Simulation summary

Q: What does DFT (r2SCAN) give for the Al_Rh-O_i pair in Rh [Fm-3m, #225] (108-site supercell, 1.76 Å apart, sharing no host neighbours, O beside 3 Rh) (remark: not checked against measurements; the interaction reaches far, so further shells and periodic images may matter)?
A: The Eb (positive if bound) is 0.856 eV.

Task: estimate the DFT (PBEsol) result for polar orthorhombic (Pca21) Hf0.5Zr0.5O2 with La on 6.25% of the cation sites and F on 3.12% of the anion sites (stress-free, one quasi-random Hf15Zr15La2O62F2 cell, uniform polarization reversal through the tetragonal structure) (remark: not checked against measurements).
Answer: barrier height for polarization switching 47.5 meV per formula unit, relative energy of the reversed state (initial state = 0, dopants not redistributed) 12.6 meV per formula unit and Psp (half the switching charge along c) 48.6 μC/cm2

Q: What does DFT (r2SCAN) give for the 13 O atoms (those within 4 Å of the defect) at an O vacancy (charge +2; the missing O was bonded to 1 In and 2 Ga; nearest metals In at 1.8 Å, Ga at 2.1 Å, Ga at 2.9 Å, Zn at 3.2 Å and Ga at 3.3 Å) in amorphous In-Ga-Zn oxide (In:Ga:Zn = 1:2:1) (remark: not checked against measurements; a learned potential made the glass; without the cell's charged background, about 0.2 eV higher per unit of positive charge)?
A: The average defect-induced change in the initial-state O 1s binding energy of the same atoms is 0.27 eV.

Q: What does LAK on r2SCAN geometries give for Sb-doped ZnO (P63mc, 6.25% of Zn sites substituted, 2.6×10²¹ cm⁻³) (periodic array of neutral dopants, at the undoped r2SCAN lattice, site symmetry 1, no spin-orbit coupling) (remark: not checked against measurements; another form is close in energy, and other methods may prefer it; one dopant per cell can't show mixed charge states)?
A: The number of free electrons donated by each dopant atom is 1.

Task: estimate the DD-RSH-CAM result for Ru on Ga's site in zinc-blende GaAs [F-43m].
Answer: ZPL energy for electron capture by the +1 charge state 0.98 eV

Task: estimate the r2SCAN+rVV10 result for one Bi atom on free-standing monolayer 1H-WS2 with one W vacancy (remark: not checked against measurements; leaving the opening costs more).
Answer: through-sheet diffusion barrier from the deepest site 2.14 eV

Q: What does r2SCAN+rVV10 give for the etch step (*Si)2(*SiBr)SiBr + H2O(g) → (*Si)2SiBr(OH) + *SiHBr (H2O breaking the Si-Si dimer bond) on silicon (100) surface in the 2×1 reconstruction with one bromine atom at each end of every dimer (1.18 nm² cell)?
A: The zero-point energy correction to the barrier relative to the adsorbed reactant is -0.07 eV, the ZPE correction to the transition-state energy relative to the separated reactants is -0.06 eV, the zero-point vibrational energy (ZPVE) correction to the pre-reaction adsorption energy is 0.02 eV and the ΔZPE_rxn (separated reactants → product) is 0.02 eV.

Task: estimate the RPBE//rev-vdW-DF2 result for the decomposition of adsorbed SiH2N(C(CH3)(NCH(CH3)2))(CH(CH3)2) to adsorbed N,N'-diisopropylacetamidinate and adsorbed SiH2 on the silicon-terminated (111) surface of CoSi2 (iPr-amd: N,N'-diisopropylacetamidinate) (remark: not checked against measurements).
Answer: ΔE of reaction with adsorbates at infinite separation 0.39 eV

Task: estimate the a collision-limit estimate on r2SCAN-D4//PBE0-D3(BJ) result for the gas-phase reaction MoF6 → MoF5 + F (remark: not checked against measurements).
Answer: upper bound on log10(k∞/s⁻¹) at 200 °C -26.0, upper bound on log10(k∞/s⁻¹) at 300 °C -18.2 and upper bound on log10(k∞/s⁻¹) at 400 °C -12.7

Task: estimate the HSE06 on r2SCAN+rVV10 geometries result for Zn-Ti co-doped wurtzite GaN with 12.5% Zn and 12.5% Ti on the cation sites (stress-free, one quasi-random Ga36Zn6Ti6N48 cell, uniform polarization reversal through the layered hexagonal structure).
Answer: calculated band gap (at the transition state) 2.39 eV

Q: What does r2SCAN+rVV10 give for an unsupported (101) nanosheet comprising 8 cationic layers of orthorhombic Pca21-HfO2 (polar axis c, in-plane lattice relaxed, with areas as cut, with 1 × (OH⁻ added on the positive face and H⁺ added on the negative face) per 36 Å² cell) (remark: not checked against measurements)?
A: The ECoN in cation layer 1 (numbered from the positive face of the polarization) is 5.3, the ECoN in cation layer 2 (numbered from the positive face of the polarization) is 7.0, the ECoN in cation layer 3 (numbered from the positive face of the polarization) is 6.9, the ECoN in cation layer 4 (numbered from the positive face of the polarization) is 6.7, the ECoN in cation layer 5 (numbered from the positive face of the polarization) is 6.8 and the ECoN in cation layer 6 (numbered from the positive face of the polarization) is 6.8.

Q: What does HSE06 on r2SCAN geometries give for an O atom (neighbours Zn at 1.97 Å (which has 4 O), Zn at 2.07 Å (5 O), In at 2.17 Å (6 O), In at 2.24 Å (6 O); H at 2.12 Å; 2.12 Å from the defect) at interstitial H (charge 0; as H on metal; nearest metals Zn at 1.7 Å, Zn at 2.1 Å, Zn at 2.8 Å, Zn at 3.0 Å and Zn at 3.1 Å) in amorphous indium zinc oxide with an atomic In:Zn ratio of 1:3 (remark: a learned potential made the glass; the structure isn't a minimum in HSE06; this form is never the stable one in HSE06)?
A: The ¹⁷O isotropic hfcc is -56.0 MHz, the ¹⁷O HFC tensor principal value of least magnitude is -36.0 MHz, the intermediate-magnitude principal value of the ¹⁷O hyperfine tensor is -37.0 MHz and the principal ¹⁷O hyperfine coupling constant of largest magnitude is -95.0 MHz.